Simulation summary

Ba4Zn6TlGaSn8 (I-42m) / r2SCAN+SOC / heat of formation -0.4 eV per atom
WTa₅ (No. 65), (010)-oriented surface, thickness t = 20.8 Å / BEEF-vdW / mean density of states in a window of roughly ±0.2 eV centred on EF 1.165 states/eV per atom
Ni₂HfSi₂ (No. 139) / PBEsol+DMFT / largest screened d-shell local moment in the paramagnetic phase 0.055 μ_B / maximum instantaneous local moment of a d shell 0.963 μ_B
VCo3 (Pm-3m), Pb substituting for Co, 1 in 24 / TASK / mean density of states in a window of roughly ±0.4 eV centred on EF 0.849 states/eV per atom
InGa3 (P4mm), Sn substituting for In, 1 in 8 / DFT (PBEsol) (remark: doubtful) / mean density of states in a window of roughly ±0.4 eV centred on EF 0.372 states/eV per atom
PdCo (No. 164) / PBEsol+DMFT / largest screened d-shell local moment in the paramagnetic phase 1.493 μ_B / maximum instantaneous local moment of a d shell 1.878 μ_B / mass enhancement m*/m 3.220
WO3 (P4/nmm) / GW (G0W0 from PBEsol) / calculated VBM–CBM gap 1.2 eV [expt.: WO3 (monoclinic, P21/c): band gap 2.8 eV]
Cr3Ir (Pm-3n), Mo substituting for Ir, 1 in 8 / rev-vdW-DF2 (remark: doubtful: it includes the strain energy of another functional's geometry) / ΔE_sub 0.9 eV
AlB2-type VB2 (P6/mmm), Cl substituting for B, 1 in 16 / WC / mean density of states in a window of roughly ±0.4 eV centred on EF 0.468 states/eV per atom
RuCo₃La₂Ge₄ (No. 115), neutral germanium-site vacancy (VGe) (next to 2 Co and 2 Ru), supercell size: 30 atoms / PBEsol+DMFT / largest screened d-shell local moment in the paramagnetic phase 0.416 μ_B / maximum instantaneous local moment of a d shell 1.536 μ_B
AlCrF₆ (No. 163) / B3LYP / calculated widest gap in the density of states around EF 5.659 eV / calculated electronic gap between occupied and empty levels 5.659 eV / largest local spin magnetic moment μ_spin 2.574 μ_B
Hf3GaN (Cmcm), neutral Hf vacancy (15-fold site), 30-atom cell / DFT (PBEsol) / mean density of states in a window of roughly ±0.4 eV centred on EF 0.509 states/eV per atom
IrWNbO₉ (No. 143), neutral niobium self-interstitial (Nbᵢ), 36-atom supercell, referenced to the pure elements / r2SCAN+SOC (remark: doubtful: it includes the strain energy of another functional's geometry) / defect formation enthalpy ΔHf -9.4 eV
AlB2-type chromium diboride, substitutional tin impurity at the chromium site (SnCr), x_Sn = 12.5% / DFT (r2SCAN) / mean density of states in a window of roughly ±0.4 eV centred on EF 0.319 states/eV per atom / spin polarization near the Fermi level 44.32 % / total spin moment per cell 14.95 μ_B / largest local spin magnetic moment μ_spin 2.365 μ_B
Mg₃N₂ (magnesium nitride) (No. 194), substitutional carbon impurity at the nitrogen site (CN) (5-fold site), substitution level 1/28 / RS-DDH / total spin moment per cell 1 μ_B / largest local spin magnetic moment μ_spin 0.352 μ_B
Ti3MoRh2 (P-3m1), (10-10) surface, 3.8 Å film / DFT (r2SCAN) / mean density of states in a window of roughly ±0.2 eV centred on EF 0.935 states/eV per atom